Computed values

ordered Hf0.5Zr0.5O2 (Pc), substitutional lanthanum on the zirconium site adjacent to substitutional lanthanum on the hafnium site, an ordered alloy, in its lowest form at each charge | HSE06 (remark: the pair may not be bound; not checked against measurements) | relaxation volume of the defect with charge -2, electron chemical potential at the VBM 29.2 Å^3 | relaxation volume for q = -2, EF at the CBM 25.7 Å^3 | change in formation energy per unit tensile biaxial strain in the (001) plane for charge state -2 with the Fermi level at the valence band maximum -494 meV/% | first derivative of the defect formation energy with respect to tensile strain, [100] uniaxial stress, q = -2, Fermi level pinned at the top of the valence band -110 meV/%
α-GaN, substitutional zinc on the gallium site adjacent to substitutional arsenic on the nitrogen site, in its lowest form at each charge | r2SCAN (remark: the spin is unsure; not checked against measurements) | relaxation volume of the defect with charge +1, electron chemical potential at the VBM 16.7 Å^3 | relaxation volume for q = +1, EF at the CBM 22.4 Å^3 | change in formation energy per unit tensile biaxial strain in the (001) plane for charge state +1 with the Fermi level at the valence band maximum -270 meV/% | lowest slope of formation energy vs. tensile strain among defect orientations, uniaxial stress along [100], charge +1, Fermi level at the valence band maximum -151 meV/% | max ∂E_form/∂ε for [100] uniaxial stress, tension positive, maximum taken over orientations, charge state q = +1, εF = VBM -61 meV/%
4H-SiC, substitutional chlorine on the carbon site adjacent to substitutional beryllium on the silicon site, in its lowest form at each charge | r2SCAN (remark: not checked against measurements) | relaxation volume of the defect with charge -1, electron chemical potential at the VBM 9.3 Å^3 | relaxation volume for q = -1, EF at the CBM 9.0 Å^3 | change in formation energy per unit tensile biaxial strain in the (001) plane for charge state -1 with the Fermi level at the valence band maximum -229 meV/% | lowest slope of formation energy vs. tensile strain among defect orientations, uniaxial stress along [100], charge -1, Fermi level at the valence band maximum -112 meV/% | max ∂E_form/∂ε for [100] uniaxial stress, tension positive, maximum taken over orientations, charge state q = -1, εF = VBM -62 meV/%
wurtzite AlN (P63mc), O on N's site next to S on N's site, in its lowest form at each charge | HSE06 (remark: the pair may not be bound; not checked against measurements) | relaxation volume of the defect with charge +2, electron chemical potential at the VBM 11.5 Å^3 | relaxation volume for q = +2, EF at the CBM 25.5 Å^3 | change in formation energy per unit tensile biaxial strain in the (001) plane for charge state +2 with the Fermi level at the valence band maximum -60 meV/% | first derivative of the defect formation energy with respect to tensile strain, [100] uniaxial stress, q = +2, Fermi level pinned at the top of the valence band -21 meV/%